DFT results

When monoclinic Ag2HgSiTe2Se2 (space group C2) is calculated with r2SCAN+rVV10 and r2SCAN (remark: signs depend on the cell's orientation), the piezoelectric coefficient e14 is -0.02 C m⁻², the piezoelectric coefficient e16 is 0.19 C m⁻², the piezoelectric coefficient e21 is -0.16 C m⁻², the piezoelectric coefficient e22 is -0.21 C m⁻², the piezoelectric coefficient e23 is -0.39 C m⁻² and the piezoelectric coefficient e25 is -0.35 C m⁻².